crystal, method, work of separation [J/m²], shortest distance across [Å], interface dipole [eV]
La2Hf2O7 (110) deposited on NdGaO3 (100), r2SCAN+rVV10, 1.04, 2.08, -0.610